Computed values

PBEsol gives Gd2NiAs2 (space group P63/mmc) (remark: the magnetic order is undecided) a magnetic moment of 2.82 μB per atom.
PBE0 gives triclinic Ba(O$_2$)$_2$ (space group P$\bar{1}$) (remark: the magnetic order is undecided) a magnetic moment of 0.40 μB per atom.
r2SCAN gives tetragonal HfPd$_{15}$Pb$_4$ (space group P4/mmm) a magnetic moment of 0.00 μB per atom.
r2SCAN predicts that Rh3Bi2S2 (space group I213) has a magnetic moment of 0.00 μB per atom.
r2SCAN predicts that hexagonal ZrRh$_6$Ge$_4$ (space group P$\bar{6}$m2) has a magnetic moment of 0.00 μB per atom.
r2SCAN gives tetragonal La$_8$Ge$_5$Se (space group I$\bar{4}$) a magnetic moment of 0.00 μB per atom.
r2SCAN predicts that tetragonal Mg$_6$Ag$_5$Tl (space group P4/mmm) has a magnetic moment of 0.00 μB per atom.
HSE06 predicts that monoclinic La$_2$MgSnO$_6$ (space group P2$_1$/c) has a magnetic moment of 0.00 μB per atom.